{"formula": "Sn2S3Se", "sg": "Cm", "case": "biaxially strained by +2.4% in the (100) plane", "xc": "PBE+D3(BJ)", "distance from tin to the furthest atom in its first coordination sphere [Å]": 2.731, "strain along the (100) plane normal [%]": -2.189}